r2SCAN meta-GGA gives tetragonal NiUAs₂ (P4/nmm) an average altermagnetic spin splitting of 0.000 eV, a maximal altermagnetic spin-splitting energy of 0.00 eV and a current spin polarization along the optimal direction of 0.0 %.